| formula | symmetry | functional | CBM effective mass [m0] |
|---|---|---|---|
| Ba₂Sr₂HfZr₃O₁₂ | P4mm, #99 | DFT-PBE | 0.49 |
| InGaAl₂O₆ | Cm, #8 | mBJ | 0.39 |